First-principles data

| crystal | symmetry | case | method | remark | result |
|---|---|---|---|---|---|
| hematophanite (Pb4Fe3O8Cl) | - | - | hybrid DFT (HSE06) | - | magnetization M 0.94 Bohr magnetons per atom |
| Ba3ZrTi2O9 (barium zirconium titanium oxide) | Pmm2 | (010)-plane biaxial strain: +1% | rigid-ion Morse (force field) | doubtful | cell volume per atom 13.7 Å³/atom |
| intermetallic SrPdCu4 | P-6m2 | - | hybrid DFT (HSE06) | doubtful: it includes the strain energy of another functional's geometry | ΔE_f -0.23 eV/atom |
| ZnBi2O4 | C2/m | - | MACE-MPA-0 (machine-learned potential) | - | cell volume per atom 16.7 Å³/atom |
| Ga2AlNAs2 | P3m1 | - | PET-OMat-S (machine-learned potential) | - | cell volume per atom 19.5 Å³/atom |
| intermetallic Fe5PtNi2 | I4/mmm | - | HSEsol | - | magnetization M 2.18 Bohr magnetons per atom |
| Pb3H4Br2 | P-3m1 | - | DFT (PBEsol) | - | ΔE_f -0.04 eV/atom |
| HfSeCl2 | R3m | - | DFT (r2SCAN) | - | cell volume per atom 20.5 Å³/atom |
| CsScS2 | P63/mmc | - | DFT (PBEsol) | - | calculated density 4.051 g/cm3; average nearest-neighbor distance ⟨d_NN⟩ 2.792 Å; unit-cell edge length a 3.828 Å; average distance from the Sc site to its 6 nearest neighbors 2.603 Å |
| TiMoN2 (titanium molybdenum nitride) | P63/mmc | shear strain of +2.25% between the [1-100] and [0001] directions | AM05 | - | DOS near E_F (about ±0.2 eV) 0.431 states/eV per atom |
| SiIn | I-4m2 | - | PET-OMat-S (machine-learned potential) | - | ΔE_f 0.43 eV/atom |
| Hf6CrSn2 | P-62m | +3.6% biaxial strain in the (10-10) plane | DFT (PBEsol) | - | cell volume per atom 21.0 Å³/atom |